DFT results

| Crystal | Symmetry | Case | Method | Remark | Highest phonon wavenumber at q = 0 (without LO–TO splitting) [1/cm] |
|---|---|---|---|---|---|
| PdPt | R-3m | - | DFT-HSE06 | without LO-TO splitting | 212 |
| B11 TiAg | P4/nmm | +2.4% shear strain between [100] and [001] | EAM (force field) | without LO-TO splitting | 259 |
| ZrNb3C3 | R3m | at a pressure of 1.5 GPa | DFT-r2SCAN | without LO-TO splitting | 656 |
| RbNa2P | Pmmn | - | DFT-r2SCAN | without LO-TO splitting | 232 |
| Ti2CoAl3 | R-3m | at a pressure of 4 GPa | SevenNet-l3i5 (machine-learned potential) | without LO-TO splitting | 616 |
| RaZrO3 | Pm-3m | - | DFT-r2SCAN | without LO-TO splitting | 452 |
| Hg4STe3 | P3m1 | - | Stillinger-Weber (force field) | without LO-TO splitting | 315 |
| ZnAl2GeO6 | P-3m1 | - | MACE-MPA-0+D3(BJ) (machine-learned potential) | without LO-TO splitting | 811 |
| Ba2NF | R-3m | at a pressure of 6 GPa | DFT-PBEsol | without LO-TO splitting | 415 |
| Ca2CdO3 | P-3m1 | - | DFT-r2SCAN | without LO-TO splitting | 506 |
| In4AsBi3 | R3m | on the lattice of Ga4AsBi3 | DFT-PBEsol | without LO-TO splitting | 239 |
| CdLa3O | Pm-3m | uniaxial strain ε = +2% along [110] | optB88-vdW | without LO-TO splitting | 356 |
| TiTaVRh | F-43m | - | PET-OMAD-S (machine-learned potential) | without LO-TO splitting | 242 |
| Mg2HgZn5Se8 | P3m1 | on the lattice of Mg2HgZn5S8 | DFT-HSE06 | without LO-TO splitting | 401 |
| TiW2Pt2Al3 | P4mm | - | DFT-PBEsol | without LO-TO splitting | 368 |
| LaFeGe3 | I4mm | - | DFT-HSE06 | without LO-TO splitting | 312 |
| Hf4AuZn | Cmmm | - | DFT-HSE06 | without LO-TO splitting | 167 |
| LuMoO4Br | P-1 | uniaxial strain ε = -0.8% along [001] | PET-OMAD-S (machine-learned potential) | without LO-TO splitting | 913 |
| HfZrO4 | Pmn21 | +3% [100] uniaxial strain, lateral dimensions fixed | DFT-PBEsol | without LO-TO splitting | 667 |
| MgAgZn | Imma | - | MACE-MPA-0 (machine-learned potential) | without LO-TO splitting | 242 |
| B3N2P | Imm2 | - | DFT-r2SCAN | without LO-TO splitting | 1012 |
| Mg2Cd2STe3 | Cm | - | DFT-PBEsol | without LO-TO splitting | 288 |
| Ag3NbSe2Te2 | Cmm2 | - | DFT-PBEsol | without LO-TO splitting | 283 |
| HgMg3Te4 | Amm2 | - | DFT-PBEsol | without LO-TO splitting | 276 |
| CsCl-type IrAl | - | (110) in-plane biaxial strain of +2.25% | DFT-PBEsol | without LO-TO splitting | 303 |
| Bi2O2Te | I4/mmm | - | DFT-r2SCAN | without LO-TO splitting | 392 |
| MnPd2Ga | Fm-3m | - | DFT-r2SCAN | without LO-TO splitting | 215 |
| AgTl2GaF6 | P-3m1 | - | DFT-PBEsol | without LO-TO splitting | 486 |
| FeSi-type RuGe | - | uniaxial strain ε = -3% along [001] | DFT-PBEsol | without LO-TO splitting | 305 |
| In2Ga2Al3P7 | R3m | - | DFT-PBEsol | without LO-TO splitting | 458 |
| YScN2 | Pmmn | (001) in-plane biaxial strain of -0.75% | PET-OMat-S+D3(BJ) (machine-learned potential) | without LO-TO splitting | 584 |
| HfPdCuIn | F-43m | (110) in-plane biaxial strain of +3% | HSE03 | without LO-TO splitting | 163 |